crystal  case  theory  remark  result
amorphous HfO2 with 6.7 OH per nm²  Cl atom (bonded to Hf of the surface) of reacted WCl6 (split into Cl5W (on Hf and O) and Cl (on Hf)), coverage 0.84 per nm²  r2SCAN on r2SCAN+rVV10 geometries  one small patch, and a learned potential made the glass; other products may be lower  net Bader charge of the chlorine atom in the ground state -0.69 e; Q_Bader of Cl (final state, incl. core-hole charge) 0.05 e; adsorbate's uptake of Bader electrons in response to core ionisation (overstates the charge transfer) 0.14
added chlorine atom in amorphous Ti42C17N41  in one cell, at the highest saddle of the easiest endless path, with nearby atoms C 1.89, Ti 2.39, Ti 2.48, Ti 2.63, Ti 2.98, Ti 3.04 Å away  DFT (r2SCAN)  a learned potential made the glass  net Bader charge of the chlorine atom -0.50 e; approximate volume change per added Cl atom 14.4 Å³; maximum atomic displacement in the host (occurring for Ti) 1.08 angstrom